PBEsol predicts that AsCsN₂Zn₄ [P4/mmm, #123] has a density of 6.027 g/cm^3, an average nearest-neighbor distance of 2.312 Å, an a of 3.763 Å, a unit-cell edge length c of 9.678 Å and an average N-site bond length (4 nearest neighbors) of 2.078 Å.
PBEsol predicts that CeGeZn [P6₃/mmc, #194] has a density of 7.454 g/cm^3, an average nearest-neighbor distance of 2.664 Å, an a of 4.180 Å, a unit-cell edge length c of 8.188 Å and an average Ce-site bond length (12 nearest neighbors) of 3.165 Å.
As measured, UIr2 (Fd-3m) has a density of 19.62 g/cm³ (MgCu2 type (C15), 293 K, X-ray powder diffraction) and a = 7.494 Å (MgCu2 type). PBEsol predicts that UIr2 [Fd-3m] has a density of 20.15 g/cm^3, an average nearest-neighbor distance of 2.779 Å, an a of 7.431 Å and an average Ir-site bond length (6 nearest neighbors) of 2.627 Å.
HSE06+D3 gives C₁₀H₆O₂ [P1̄, #2] a density of 1.435 g/cm^3, an average nearest-neighbor distance of 1.178 Å, an a of 5.820 Å, a cell length b of 7.378 Å, a unit-cell edge length c of 8.943 Å and an average O-site bond length (2 nearest neighbors) of 1.367 Å.
r2SCAN gives PRbTl [C2/m, #12] a density of 5.850 g/cm^3, an average nearest-neighbor distance of 2.937 Å, an a of 11.71 Å, a cell length b of 4.309 Å, a unit-cell edge length c of 8.427 Å and a β (conventional cell) of 121.1 °.
In experiments on unstrained NaF (rock salt, Fm-3m), the density is 2.804 g/cm³ (X-ray density). PBEsol predicts that rock-salt NaF [Fm-3m] (+1.6% biaxial strain in the (001) plane) has a density of 2.743 g/cm^3, an average nearest-neighbor distance of 2.299 Å, a shortest bond length from F to its first coordination sphere of 2.299 Å, a maximum first-shell bond length around fluorine of 2.351 Å and a strain along the (001) plane normal of -0.648 %.
r2SCAN gives S₄Sn₃Zn [R3̄m, #166] a density of 5.107 g/cm^3, an average nearest-neighbor distance of 2.788 Å, an a of 3.974 Å, a unit-cell edge length c of 39.21 Å and an average S-site bond length (6 nearest neighbors) of 2.821 Å.
r2SCAN predicts that As₄C₂ClFLa₂ [Pm, #6] (under 2 GPa pressure) (remark: doubtful: the cell's symmetry or starting geometry may have kept it from a lower structure) has a density of 5.347 g/cm^3, an average nearest-neighbor distance of 2.130 Å, a shortest bond length from F to its first coordination sphere of 2.438 Å, a maximum first-shell bond length around fluorine of 2.522 Å and a dilatation ΔV/V of -18.94 %.
r2SCAN predicts that Al₂Ni [I4₁/amd, #141] has a density of 4.488 g/cm^3, an average nearest-neighbor distance of 2.477 Å, an a of 2.757 Å, a unit-cell edge length c of 21.94 Å and an average Ni-site bond length (12 nearest neighbors) of 2.571 Å.
r2SCAN gives AuSbSn [C2, #5] a density of 8.419 g/cm^3, an average nearest-neighbor distance of 2.680 Å, an a of 8.064 Å, a cell length b of 6.844 Å, a unit-cell edge length c of 6.934 Å and a β (conventional cell) of 115.6 °.
r2SCAN predicts that Ta₃Ti₂W₃ [Immm, #71] has a density of 14.66 g/cm^3, an average nearest-neighbor distance of 2.734 Å, an a of 3.235 Å, a cell length b of 4.534 Å, a unit-cell edge length c of 18.38 Å and an average Ti-site bond length (8 nearest neighbors) of 2.807 Å.
r2SCAN predicts that BiLuO₆Sr₂ [C2/m, #12] has a density of 7.416 g/cm^3, an average nearest-neighbor distance of 2.192 Å, an a of 10.20 Å, a cell length b of 5.922 Å, a unit-cell edge length c of 5.948 Å and a β (conventional cell) of 125.3 °.
r2SCAN gives Se₅Sn₃TeZn₃ [P3m1, #156] a density of 4.837 g/cm^3, an average nearest-neighbor distance of 2.597 Å, an a of 4.058 Å, a unit-cell edge length c of 25.86 Å and an average Sn-site bond length (4 nearest neighbors) of 3.024 Å.
r2SCAN gives Al₂As₃B₅Sb₄ [R3m, #160] a density of 5.136 g/cm^3, an average nearest-neighbor distance of 2.257 Å, an a of 3.711 Å, a unit-cell edge length c of 66.68 Å and an average B-site bond length (4 nearest neighbors) of 2.248 Å.
As measured, HgSe (tiemannite, F-43m) has a density of 8.266 g/cm³. PBEsol predicts that rock-salt HgSe [Fm3̄m, #225] has a density of 10.19 g/cm^3, an average nearest-neighbor distance of 2.835 Å, an a of 5.670 Å and an average Se-site bond length (6 nearest neighbors) of 2.835 Å.
In experiments on GeSU (tetragonal, P4/nmm), the density is 9.43 g/cm³ (X-ray density). PBEsol predicts that GeSU [I4/mmm, #139] has a density of 10.21 g/cm^3, an average nearest-neighbor distance of 2.696 Å, an a of 3.771 Å, a unit-cell edge length c of 15.68 Å and an average S-site bond length (5 nearest neighbors) of 2.713 Å.
PBEsol gives MnPd7 [I4/mmm] a density of 11.50 g/cm^3, an average nearest-neighbor distance of 2.729 Å, an a of 5.458 Å, a unit-cell edge length c of 7.755 Å and an average Pd-site bond length (12 nearest neighbors) of 2.733 Å.
PBEsol gives NiW₄ [I4/m, #87] a density of 17.77 g/cm^3, an average nearest-neighbor distance of 2.658 Å, an a of 6.803 Å, a unit-cell edge length c of 3.206 Å and an average W-site bond length (8 nearest neighbors) of 2.686 Å.
r2SCAN predicts that CCdCsFO₃ [P6̄m2, #187] has a density of 4.868 g/cm^3, an average nearest-neighbor distance of 1.845 Å, an a of 5.147 Å, a unit-cell edge length c of 4.823 Å and an average Cs-site bond length (9 nearest neighbors) of 2.951 Å.
In experiments on SnTe (cubic, Fm-3m), the density is 6.45 g/cm³. r2SCAN predicts that SnTe [P63/mmc] (started as wurtzite) has a density of 5.065 g/cm^3, an average nearest-neighbor distance of 3.111 Å, an a of 5.388 Å, a unit-cell edge length c of 6.423 Å and a minimum pair distance r_min around Sn sites of 3.111 Å.
r²SCAN+rVV10 predicts that HfNbS₂Te₂ [P3m1, #156] has a density of 6.609 g/cm^3, an average nearest-neighbor distance of 2.621 Å, an a of 3.654 Å, a unit-cell edge length c of 12.83 Å and an average Nb-site bond length (6 nearest neighbors) of 2.665 Å.
PBEsol gives Hg₂RbSb₂Tl [P3̄m1, #164] a density of 7.828 g/cm^3, an average nearest-neighbor distance of 3.097 Å, an a of 4.842 Å, a unit-cell edge length c of 9.763 Å and an average Rb-site bond length (12 nearest neighbors) of 3.887 Å.
HSE06+D3 predicts that GaIn₃SSe₂Te [Cm, #8] (50% unlike-species pairs, Cm ordering) has a density of 5.125 g/cm^3, an average nearest-neighbor distance of 2.529 Å, an a of 13.80 Å, a cell length b of 8.004 Å, a unit-cell edge length c of 9.754 Å and a β (conventional cell) of 118.3 °.
PBEsol predicts that YSc2Ge4 [Immm] has a density of 5.737 g/cm^3, an average nearest-neighbor distance of 2.633 Å, an a of 3.861 Å, a cell length b of 4.008 Å, a unit-cell edge length c of 17.56 Å and an average distance from the Ge site to the atoms in its nearest-neighbour shell of 2.529 Å.